Ru2CuPtO8 (Immm), -1.5% biaxial strain in the (100) plane | DFT (PBEsol) | average volume per atom 10 Å3/atom
InGa3As2P2 (Amm2, No. 38) | PET-MAD-S 1.6 (machine-learned potential) | max. Γ phonon freq. (computed cell) 337.9 cm-1